{"formula": "HfZrO4 (hafnium zirconate)", "sg": "Pc", "case": "interstitial H atom paired with an interstitial H atom, polar orthorhombic phase, Hf and Zr in alternate (001) planes, charge -1, spin 1/2, about C1 symmetry, nucleus: O with 1 H at 2.13 Å, 2 Hf at 2.13 to 2.20 Å and 2 Zr at 2.13 to 2.33 Å, 4.6 Å from the atom with the most spin", "xc": "PBEsol on HSE06 geometries", "remark": "this charge is never the stable one", "isotropic ¹⁷O hyperfine coupling a [MHz]": -11.3, "axial ¹⁷O hyperfine coupling b (A∥ = a + 2b) [MHz]": -5.37, "quadrupole coupling eQVzz/h of ¹⁷O [MHz]": -0.99, "net spin on the atom (in its Voronoi cell) [electrons]": 0.036}